Calculated properties

## In5Ga2AlSb8 (space group #38), neutral In on the Sb site (In_Sb) (next to 2 Ga and 2 In), 32-atom supercell, referenced to the pure elements
r²SCAN+D3(BJ)-ATM results
remark: doubtful: it includes the strain energy of another functional's geometry
E_form: 1.5 eV

## Mn2IrPd (space group #12), neutral vacant Pd site (Va_Pd), 32-atom supercell, referenced to the pure elements
DFT (PBEsol) results
E_form: 2.2 eV

## Al4P2AsSb (space group #111), neutral vacant As site (Va_As), 32-atom supercell, referenced to the pure elements
DFT (PBE) results
E_form: 3.1 eV

## ordered Mg0.5Zn0.5O (space group #166), neutral Zn on the Mg site (Zn_Mg), 28-atom supercell, referenced to the pure elements
DFT (LDA) results
remark: doubtful: it includes the strain energy of another functional's geometry
E_form: 2.9 eV

## Mg2CdHgTe4 (space group #1), neutral vacant Te site (Va_Te) (next to 2 Cd and 2 Mg), 32-atom supercell, referenced to the pure elements
PBE+D3(BJ) results
remark: doubtful: it includes the strain energy of another functional's geometry
E_form: 2.7 eV

## In3GaN3As (space group #156), neutral vacant N site (Va_N) (next to 3 Ga and 1 In), 32-atom supercell, referenced to the pure elements
PET-OMat-S (machine-learned potential) results
E_form: 1.5 eV

## In4Ga3AlN8 (space group #81), neutral native N interstitial (N_i), 32-atom supercell, referenced to the pure elements
DFT (PBE) results
E_form: 3.7 eV

## ordered Hf0.5Zr0.5N (space group #6), neutral vacant Hf site (Va_Hf) (site 3 of 3), 24-atom supercell, referenced to the pure elements
DFT (r2SCAN) results
E_form: 2.2 eV

## InAlO3 (space group #8), neutral vacant In site (Va_In) (4-fold site), 30-atom supercell, referenced to the pure elements
PET-OMat-S (machine-learned potential) results
E_form: 7.0 eV

## ordered Hf0.75Zr0.25O2 (space group #111), neutral vacant O site (Va_O) (10-fold site), 24-atom supercell, referenced to the pure elements
DFT (PBEsol) results
E_form: 6.2 eV

## Ta3NbO10 (space group Pm), neutral Nb interstitial, 28-atom cell, from the pure elements
DFT (r2SCAN) results
remark: doubtful: it includes the strain energy of another functional's geometry
E_form: 2.7 eV

## Mg2SnSiN4 (space group #82), neutral native N interstitial (N_i), 32-atom supercell, referenced to the pure elements
DFT (r2SCAN) results
remark: doubtful: it includes the strain energy of another functional's geometry
E_form: 3.7 eV

## GeBiSbTe4 (space group #160), neutral Te on the Bi site (Te_Bi), 28-atom supercell, referenced to the pure elements
rev-vdW-DF2 results
E_form: 1.1 eV

## ordered Hf0.5Zr0.5C (space group #166), neutral vacant Zr site (Va_Zr), 28-atom supercell, referenced to the pure elements
DFT (LDA) results
remark: doubtful: it includes the strain energy of another functional's geometry
E_form: 9.9 eV

## TiMoC2 (space group R-3m), neutral Mo vacancy, 28-atom cell, from the pure elements
DFT (PBE) results
E_form: 4.1 eV

## δ-Al3Ni2, neutral vacant Ni site (Va_Ni), 30-atom host supercell, Al-rich regime
DFT (PBEsol) results
E_form: 0.5 eV

## Ba2ZrNbO6 (space group #123), neutral vacant Ba site (Va_Ba), 30-atom supercell, referenced to the pure elements
MACE-MPA-0 (machine-learned potential) results
E_form: 2.4 eV

## MgZn5O6 (space group #156), neutral vacant Zn site (Va_Zn) (site 3 of 5), 36-atom supercell, referenced to the pure elements
DFT (PBE) results
E_form: 5.4 eV

## MoB4 (space group #71), neutral native B interstitial (B_i), 25-atom host supercell, Mo-rich regime
revPBE results
remark: doubtful: it includes the strain energy of another functional's geometry
E_form: 3.1 eV

## WO3 (space group Pm-3m), neutral H interstitial, 32-atom cell, W-rich
vdW-DF-C09 results
remark: doubtful: it includes the strain energy of another functional's geometry
E_form: 2.2 eV

## HfSnSe4 (space group #164), neutral Hf on the Sn site (Hf_Sn), 24-atom supercell, referenced to the pure elements
DFT (PBE) results
remark: doubtful: it includes the strain energy of another functional's geometry
E_form: -2.8 eV

## Sr2ZrTiO6 (space group I4/m), neutral Zr-on-Sr antisite, 40-atom cell, from the pure elements
DFT (r2SCAN) results
E_form: 2.6 eV

## ordered Sc0.6Al0.4N (space group #166), neutral vacant Al site (Va_Al), 40-atom supercell, referenced to the pure elements
PET-OMat-S (machine-learned potential) results
E_form: 7.5 eV

## W2SSeTe2 (space group #156), neutral H interstitial (H_i), 24-atom supercell, referenced to the pure elements
DFT (LDA) results
remark: doubtful: it includes the strain energy of another functional's geometry
E_form: 0.9 eV